According to SevenNet-0 (machine-learned potential), cubic Al$_3$Mn (Pm-3m) (remark: without LO-TO splitting) has a highest Γ-point phonon frequency of 333 1/cm.